Computed values

Calculations on KSc(CO3)2(0001) surface in R-3, No. 148 with r2SCAN yield a VBM depth below vacuum of 4.78 eV.

Calculations on Mn7SbO8(AsO4) in Imma with r²SCAN+U yield a mass density of 5.01 g/cm^3 and a decomposition energy (negative if stable) of -14 meV atom⁻¹. As measured, it has a density of 4.95 g/cm³ (manganostibite).

With r²SCAN, against HSE06's band edges, we obtain for a N dopant on an O site in Ga4As2O9 in Pmna, No. 53 a depth of the donor charge transition level from the CBM of 2.94 eV, an acceptor level above the VBM of 2.85 eV and a depth of the deepest nitrogen defect level of 1.34 eV.

Calculations on Mg2CuZn3 in P63/mmc with r2SCAN yield a mass density of 5.55 g/cm^3, a decomposition energy (negative if stable) of -8 meV atom⁻¹, an atomization energy per atom of 2.15 eV/atom and a DOS at the Fermi level of 0.18 per eV per atom.

With r²SCAN+rVV10, we obtain for the (210) surface of Ga2Al2GeSb2Te in C2 a γ_surf of 0.76 J/m2.

Calculations on V2(OH)2C(001) surface in C2/m, No. 12 with r²SCAN+D4 yield a γ_surf of 0.31 J/m2.

Calculations on Y3Pd15Bi2 in P4/mmm with r2SCAN yield a volume per atom of 17.2 A^3/atom.

With RPA, on RPBE's structures, we obtain for NiIrGe2(110) surface in Pmc21, No. 26 (sites: 1) an E_ads(H) from the RPA of -0.30 eV.

With vdW-DF-cx, we obtain for Ba2CuP2 in C2/m, No. 12 a volume per atom of 26.8 A^3/atom.

With r2SCAN, we obtain for CoNi2 in Cmcm, No. 63 a modulus of elasticity in shear of 89 GPa and an E of 235 GPa.

Calculations on Co2Cr3O12 in Ia-3d, No. 230 (no spin) with r2SCAN yield a mass density of 3.79 g/cm^3 and an atomization energy per atom of 4.70 eV/atom.

With r2SCAN, we obtain for PdCu47Ge6 in P1, No. 1 a modulus of elasticity in shear of 43 GPa and an E of 118 GPa.

Calculations on RbHfAsSe in P4/nmm with HSE06 yield a computed direct band gap of 0.58 eV and a computed band gap including spin-orbit coupling of 0.27 eV.

With PBEsol, we obtain for Nb14BeAl6C7 in P63/m, No. 176 a mass density of 6.49 g/cm^3 and a DOS at the Fermi level of 0.42 per eV per atom.

With HSE06, we obtain for GeNb2Te4 in P21/c, No. 14 a computed band-gap energy of 0.24 eV.

With r²SCAN+U, we obtain for Sr2Ca3V3O13 in P-6, No. 174 a mass density of 3.60 g/cm^3 and a decomposition energy (negative if stable) of 17 meV atom⁻¹.

Calculations on CuAgAl in P4/nmm, No. 129 with r2SCAN yield an E_f of -0.06 eV/atom.

With r2SCAN, we obtain for Lu3YO6 in Ia-3, No. 206 a volume per atom of 14.2 A^3/atom.

Calculations on Sr2InO3Cl in P4/nmm, No. 129 with r²SCAN+rVV10 yield a magnetic moment per atom of 0.00 μB/atom.

Calculations on the (11-20) surface of InGa3Se5 in P3m1 with r²SCAN+rVV10 yield a γ_surf of 0.63 J/m2.

Calculations on Ag2BeSiSe4 in I-4, No. 82 with HSE06 yield a computed direct band gap of 2.48 eV.

With r2SCAN, we obtain for Na4Sn2Ge3O12(10-14) surface in R-3c, No. 167 a γ_surf of 1.04 J/m2.

Calculations on Ni7In2GaN2 in Amm2, No. 38 with revTPSS yield an E_f of -0.12 eV/atom.

With HSE06, we obtain for rutile SnO2 in P42/mnm a computed band-gap energy of 2.84 eV. Experiment gives SnO2 (P42/mnm) a band gap of 3.6 eV (n-type).